* elementary step *RuO(Me-amd) → *Ru(Me-amd) + *O over Ru(101̄1), Me-amd: N,N'-dimethylacetamidinate: r2SCAN+rVV10//rev-vdW-DF2 (remark: this method puts whole depositions too far uphill) ΔE_rxn (species adsorbed separately) 0.03 eV
* the reaction Mo(NH3)F* → Mo(NH2)(HF)* on Mo/N-terminated β-Mo2N(001): r2SCAN+rVV10//rev-vdW-DF2 (remark: this method puts whole depositions too far uphill) ΔE_rxn (species adsorbed separately) 1.09 eV
* IrCl(CO)* → IrCl* + CO* step on the Si-terminated IrSi(011) surface, indexed with b < a < c: rev-vdW-DF2 (remark: this method puts whole depositions too far uphill) ΔE_rxn (species adsorbed separately) 0.60 eV
* the reaction NHNH* → NHN* + H* on Rh(211): optB88-vdW//rev-vdW-DF2 (remark: not checked against measurements) ΔE_rxn (species adsorbed separately) -0.26 eV
* dissociation of adsorbed CH₂CH(C)O into adsorbed CHCH(C)O and H on Mo(111): RPBE//rev-vdW-DF2 (remark: not checked against measurements) ΔE_rxn (species adsorbed separately) -0.40 eV
* SiOCH model surface of methylated a-SiO₂ (2.8 Si-CH₃/nm², 1.4 OH/nm²), reaction O-[C6H15Si]* + Ru(EtCp)2 → O-Ru(EtCp)* + [C6H15Si]EtCp (Ru(EtCp)2 = bis(ethylcyclopentadienyl)ruthenium) at a full inhibitor layer of butyl(dimethylamino)dimethylsilane (bound by SiMe2(nBu)(NMe2) + H* → SiC6H15* + C2H7N; 0.7 per nm²), 1.45 nm² cell: rev-vdW-DF2//r2SCAN+rVV10 (remark: not checked against measurements; one patch of a glass that a learned potential made; the slab may have a lower form) reaction energy with the products still adsorbed, referenced to the separated reactants 2.47 eV, E(separated products) − E(separated reactants) 3.47 eV
* amorphous HfO₂ with 6.7 OH/nm², reaction O-H* + Hf(NMe2)4 → O-Hf(NMe2)3* + HNMe2 (Hf(NMe2)4 = tetrakis(dimethylamido)hafnium) at a full inhibitor layer of trichloro(propyl)silane (bound by Si(nPr)Cl3 + H* → SiC3H7Cl2* + HCl; 2.5 per nm²), less one molecule per cell,, 1.19 nm² cell: optB88-vdW//r2SCAN+rVV10 (remark: not checked against measurements; a surface atom is drawn up, over an unknown barrier; one patch of a glass that a learned potential made) reaction energy with the products still adsorbed, referenced to the separated reactants -1.62 eV, E(separated products) − E(separated reactants) -0.74 eV
* dissociation of adsorbed COOH into adsorbed CO₂ and H on Ir(111): RPBE//rev-vdW-DF2 (remark: not checked against measurements) ΔE_rxn (species adsorbed separately) -0.15 eV
* dissociation of adsorbed W(CH₃) into adsorbed W(CH₂) and H on W(110): optB88-vdW//rev-vdW-DF2 (remark: this method puts whole depositions too far uphill) ΔE_rxn (species adsorbed separately) -0.24 eV
* Si(001)-(2×1) with all other surface sites capped by H, reaction Si2H5* → SiH* + SiH4(g) (elimination from an adsorbed fragment; the group's SiH3 leaves with one of its own H atoms) at the two atoms of one dimer (Si-Si2H5 and Si-H), 2.36 nm² cell: HSE06-D3(BJ)//r2SCAN+rVV10 (remark: not checked against measurements) overall reaction energy, products separated 2.08 eV, E_rxn, adsorbed final state, no desorption 1.74 eV, E_des (product) 0.34 eV
* elementary step COOH* → CO₂* + H* at the Al/Rh-terminated (110) surface of RhAl: optB88-vdW//rev-vdW-DF2 (remark: not checked against measurements) ΔE_rxn (species adsorbed separately) -0.09 eV
* H loss from CHCHCHCH* to give CHCHCCH* and H* on the Si-terminated (101̄1) facet of hexagonal-phase MoSi₂: r2SCAN+rVV10//rev-vdW-DF2 (remark: not checked against measurements) ΔE_rxn (species adsorbed separately) -0.47 eV
* bare C54-phase TiSi₂(001), reaction HfCl4 → HfCl3* + Cl* at a full inhibitor layer of bis(dimethylamino)dimethylsilane (bound by SiMe2(NMe2)2 → SiC4H12N* + C2H6N*; 1.3 per nm²), less one molecule per cell,, 1.57 nm² cell: r2SCAN+rVV10 (remark: not checked against measurements; the slab has a lower form) reaction energy with the products still adsorbed, referenced to the separated reactants -3.69 eV
* OH* dissociation to H* and O* on the Al/Ni-terminated NiAl(110) surface: rev-vdW-DF2 (remark: not checked against measurements) ΔE_rxn (species adsorbed separately) -0.37 eV
* clean (0001) facet of Co, reaction CoCp2 → Co(C5H5)* + C5H5* (CoCp2 = bis(cyclopentadienyl)cobalt) at a full inhibitor layer of bis(dimethylamino)dimethylsilane (bound by SiMe2(NMe2)2 → SiC6H17N2* + ½ H2; 0.7 per nm²), 1.47 nm² cell: optB88-vdW//r2SCAN+rVV10 (remark: not checked against measurements; the inhibitors move aside, over an unknown barrier) reaction energy with the products still adsorbed, referenced to the separated reactants -2.54 eV